First-principles data

a calculation of effective masses (r²SCAN on HSE06's structure, without spin-orbit coupling) run on NiAs-type MgSe (P63/mmc) finished: effective hole mass mh* along the direction of smallest mass = 1.22 m_e, mh* along the heaviest direction = 2.46 m_e, VB1–VB2 splitting at the VBM = 0.00 eV, smallest splitting between the lowest and next conduction bands near the conduction band minimum = 3.91 eV, closest approach in energy of the top valence band to the next lower band around the VBM = 0.00 eV
r²SCAN+D4, averaged at 300 K run on monoclinic Zr2PNI2 (P2_1/m) finished: mean hole effective mass mh* = 0.34 m_e